Simulation summary

[rev-vdW-DF2//r2SCAN+rVV10] initially unpassivated RuAl(110) with sulfur adsorbed to an areal density of 12.0 atoms/nm², removal of one surface atom as Ru(g), 1.00 nm² cell (remark: not checked against measurements; a rebuilt layer, which a real surface needn't reach; an upper bound; r2SCAN+rVV10's magnetism here may be an artefact): lowest removal energy found among the sites, with any ligands supplied by the surface = 7.20 eV
[r2SCAN+rVV10] Si(100)-(2×1) passivated with one Cl per dimer atom (two per dimer), removal of one surface atom as SiCl(g), 1.18 nm² cell (remark: not checked against measurements; an upper bound): lowest removal energy found among the sites, with any ligands supplied by the surface = 6.22 eV
[r2SCAN+rVV10] initially bare Si0.5Ge0.5(100), with buckled dimers (p(2×2)), after adsorbing 4.9 HCl per nm², removal of one surface atom as GeH(g), 1.23 nm² cell (remark: not checked against measurements; a rebuilt layer, which a real surface needn't reach; an upper bound; one random arrangement of the alloy): lowest removal energy found among the sites, with any ligands supplied by the surface = 5.50 eV
[RPBE//r2SCAN+rVV10] clean Ru(0001) surface after uptake of 23.8 H atoms/nm², removal of one surface atom as RuH(g), 0.76 nm² cell (remark: not checked against measurements; an upper bound): lowest removal energy found among the sites, with any ligands supplied by the surface = 5.47 eV
[RPBE//r2SCAN+rVV10] rearranged OH-bearing amorphous InGaZnO4 slab with 6.9 Cl atoms per nm² in place of OH, removal of one surface atom as InCl3(g), 1.16 nm² cell (remark: not checked against measurements; a rebuilt layer, which a real surface needn't reach; an upper bound; one patch of a glass that a learned potential made): lowest removal energy found among the sites, with any ligands supplied by the surface = 1.38 eV
[RPBE//r2SCAN+rVV10] initially bare TiN(100), after replacing 1.4 N per nm² by O, removal of one surface atom as NO(g), 0.71 nm² cell (remark: not checked against measurements; an upper bound): lowest removal energy found among the sites, with any ligands supplied by the surface = 8.35 eV
[rev-vdW-DF2//r2SCAN+rVV10] bare buckled-dimer Ge(100), p(2×2) cell, following HF adsorption to 4.7 × 10¹⁴ molecules cm⁻², removal of one surface atom as GeF2(g), 1.28 nm² cell (remark: not checked against measurements; a rebuilt layer, which a real surface needn't reach; an upper bound): lowest removal energy found among the sites, with any ligands supplied by the surface = 1.64 eV
[r2SCAN+rVV10] rearranged model of F-containing a-SiO2 with O replaced at an areal density of 2.8 nm⁻² by 2 F per O, removal of one surface atom as SiF4(g), 1.45 nm² cell (remark: not checked against measurements; an upper bound; one patch of a glass that a learned potential made): lowest removal energy found among the sites, with any ligands supplied by the surface = 3.77 eV
[HSE06//r2SCAN+rVV10] hydroxylated monoclinic HfO2(-111) at 2.3 terminal and 2.3 bridging OH per 100 Å², after adsorbing 6.1 HCl per 100 Å², removal of one surface atom as HfCl4(g), 1.31 nm² cell (remark: not checked against measurements; an upper bound): lowest removal energy found among the sites, with any ligands supplied by the surface = 4.40 eV
[RPBE//r2SCAN+rVV10] clean Al(110) surface after uptake of 4.4 Br atoms/nm², removal of one surface atom as AlBr(g), 0.90 nm² cell (remark: not checked against measurements; an upper bound): lowest removal energy found among the sites, with any ligands supplied by the surface = 1.58 eV
[r2SCAN+rVV10] initially pristine α-Al2O3(0001) with HCl adsorbed at 2.9 nm⁻², removal of one surface atom as H2O(g), 1.37 nm² cell (remark: not checked against measurements; an upper bound): lowest removal energy found among the sites, with any ligands supplied by the surface = 2.97 eV
[HSE06//r2SCAN+rVV10] (10-10) face of wurtzite-phase ZnO, initially adsorbate-free, following hydrogen uptake of 6.0 atoms/nm², removal of one surface atom as H2O(g), 1.34 nm² cell (remark: not checked against measurements; an upper bound): lowest removal energy found among the sites, with any ligands supplied by the surface = 1.22 eV
[r2SCAN+rVV10] initially bare β-Si3N4(10-10), after replacing 4.5 N per nm² by 3 F each, removal of one surface atom as SiF4(g), 1.32 nm² cell (remark: not checked against measurements; a rebuilt layer, which a real surface needn't reach; an upper bound): lowest removal energy found among the sites, with any ligands supplied by the surface = 5.91 eV
[r2SCAN+rVV10] initially bare Mo(110), after adsorbing 1.2 H per nm², removal of one surface atom as Mo(g), 0.84 nm² cell (remark: not checked against measurements; an upper bound): lowest removal energy found among the sites, with any ligands supplied by the surface = 7.51 eV
[RPBE//r2SCAN+rVV10] clean Cu(100) surface after uptake of 15.8 Br atoms/nm², removal of one surface atom as Cu(g), 1.01 nm² cell (remark: not checked against measurements; a rebuilt layer, which a real surface needn't reach; an upper bound): lowest removal energy found among the sites, with any ligands supplied by the surface = 2.87 eV
[r2SCAN+rVV10] HF-dosed hydroxylated m-ZrO2(-111), 4.5 bridging OH/nm² before dosing and 6.0 HF/nm² adsorbed, removal of one surface atom as H2O(g), 1.33 nm² cell (remark: not checked against measurements; a rebuilt layer, which a real surface needn't reach; an upper bound): lowest removal energy found among the sites, with any ligands supplied by the surface = 1.07 eV